Calculated properties

hybrid DFT (HSE06) gives complex of one oxygen vacancy and 2 hydrogen atoms near the a-ZrO₂/a-SiO₂ interface (0.3 Å into the amorphous ZrO2 from interface 1) (remark: one site in one model) a net spin moment (charge state -2) of 0.00 μB.
hybrid DFT (HSE06) predicts that interstitial H near the interface of SiO2 on 4H-SiC(11-20) (6.8 Å into the 4H-SiC from interface 1, bonded to 1 C + 1 Si at charge +1, bonded to 4 Si at charge -1) (remark: one site in one model; its depth differs with its charge) has a net spin moment (charge state -1) of 0.00 μB, a length of the H atom's shortest bond, to Si (charge state -1) of 1.783 Å and an intrinsic atomic orbital (IAO) charge of the H atom (charge state -1) of -0.31 e.